compound, symmetry, theory, K_0 [GPa]
Ir2Si, Fm-3m, vdW-DF-cx, 279